bilayer of H-WSTe (S-W-Te from the bottom) on H-WSTe (Te-W-S from the bottom) in AbA AbA stacking, site order: bottom to top, uppercase = anion by r²SCAN+rVV10 (remark: not checked against measurements) → E − E(AbA BcB) 82.23 meV per unit cell, interlayer spacing d (between the facing atomic planes) 3.682 angstrom